* Zr(NMe2)4 adsorbed on bare MgO(100), non-dissociative adsorption, θ = 0.71 nm⁻²: r²SCAN+rVV10 minimum N-Mg distance between adsorbate N and surface Mg 2.29 Å, minimum Zr-O distance between adsorbate Zr and surface O 2.27 Å, largest Δd(Zr-N) on adsorption 0.111 Å, largest Δd(C-N) on adsorption 0.014 Å